Computed values

With GGA-PBEsol, we obtain for Hg3ZnCdSeTe4 (Cm) a mixing energy relative to Hg3Zn2SeTe4 and Hg3Cd2SeTe4 in the Cm structure of -1.825 meV per atom.